1. GaAl4P3As2 [R3m, rhombohedral], (11-20) surface plane, 5.9 Å film: GGA-PBEsol computed Eg (direct) 0.288 eV
2. In2SeS [Pmn21], (100) surface, 6.1 Å film: HSE06@PBE computed Eg (direct) 1.382 eV
3. In2AlN3 [Cmc21, orthorhombic]: HSE06@PBE computed Eg (direct) 1.849 eV
4. wurtzite AlP [P63mc]: HSE06@PBE computed Eg (direct) 3.231 eV; vs experiment: AlP (F-43m): smallest direct gap = 3.55 eV (300 K)
5. rutile SnO2 [P42/mnm], (110) surface, 16.8 Å film: HSE06@PBE computed Eg (direct) 2.299 eV; vs experiment: bulk SnO2 (rutile, P42/mnm): band gap = 3.7 eV (0 K)
6. hexagonal cadmium sulfide, (10-10) surface plane, 18.2 Å film: PBE0@PBE computed Eg (direct) 2.826 eV; vs experiment: bulk CdS (wurtzite, P63mc): band gap = 2.42 eV (at Γ)
7. 3R-MoSSe [R3m], sheet, 2 layers: HSE06@PBE computed Eg (direct) 1.591 eV
8. ordered Hf0.5Zr0.5O2 [P21/m, monoclinic], (010) surface plane, 5.4 Å film: HSE06@PBE computed Eg (direct) 4.733 eV
9. rhombohedral Bi [R-3m], (11-20) surface, 6.8 Å film: GGA-PBEsol computed Eg (direct) 0.271 eV; vs experiment: bulk Bi (R-3m): smallest direct gap = 0.01 eV (0 K, L-point gap of a semimetal, indirect band overlap)
10. W4S3O5 [Cm, monoclinic], atomically thin sheet, 2 layers: optB88-vdW computed Eg (direct) 1.277 eV
11. ferruccite (sodium tetrafluoroborate), (001) surface plane, 3.5 Å film: HSE06@PBE computed Eg (direct) 9.919 eV
12. rock-salt RbCl [Fm-3m], (001) surface, 13.4 Å film: LDA computed Eg (direct) 4.519 eV; vs experiment: bulk RbCl (NaCl type, Fm-3m): band gap = 8.2 eV